Simulation summary

OH-terminated α-cristobalite SiO2(101) with 4.9 single Si-OH groups per nm², band of the Si-O stretch of O bonded to Hf and Si (mixed with the Hf-O stretch of O bonded to Hf and Si; one mode per cell) at the reacting site after the step O-H* + HfCp2Cl2 → O-Hf(C5H5)2Cl* + HCl, 1.6 nm² surface cell | PBEsol (remark: not checked against measurements; the product may have lower forms) | surface-normal component of the infrared intensity per cell: 530 km/mol